According to HSE06 on r2SCAN geometries, an O atom (bonded to 3 In and 1 Zn; 2.97 Å from the defect) at an O vacancy holding one H (charge +1; as H on metal; the missing O was bonded to 3 In; nearest metals In at 1.9 Å, In at 2.3 Å, In at 2.6 Å, Zn at 3.3 Å and Zn at 3.3 Å) in amorphous InZnO_x (In/Zn = 1/1) (remark: such values missed their lab check; a learned potential made the glass; includes a lasting rearrangement of the glass) has a ¹⁷O quadrupole coupling C_Q (eQV_zz/h) of 1.49 MHz.

According to LAK on r2SCAN geometries, an O atom (bonded to 2 Ga and 2 Zn; 3.52 Å from the defect) at interstitial H (charge -1; as a hydroxyl; nearest metals Ga at 2.4 Å, Ga at 2.5 Å, Ga at 2.6 Å, Ga at 2.6 Å and Ga at 2.9 Å) in amorphous GaZnO_x (Ga/Zn = 5/1) (remark: such values missed their lab check; a learned potential made the glass; metals trap two of the electrons; includes a lasting rearrangement of the glass) has a ¹⁷O quadrupole coupling C_Q (eQV_zz/h) of 2.51 MHz.